PtPd3As8 (space group P21, No. 4) by r2SCAN+rVV10 -> E_form -0.40 eV per atom
CaHg3Cd3O6(OH)Cl (space group Cm) by r2SCAN+rVV10 -> calculated VBM–CBM gap 0.79 eV
SnSr2Se5 (space group P21212, No. 18) by r2SCAN+rVV10 -> net magnetic moment μ 0.00 μB per atom
Zr5Mg4 (space group Im-3m, No. 229) by a learned potential, on a structure that the potential relaxed and DFT didn't -> MLIP-relaxed volume (no DFT relaxation) 22.34 A^3/atom, formation energy from a machine-learning potential on its own relaxed structure without DFT relaxation 0.135 eV per atom, energy relative to competing phases from a machine-learning potential, on a geometry optimized with the potential but not with DFT 142 meV atom⁻¹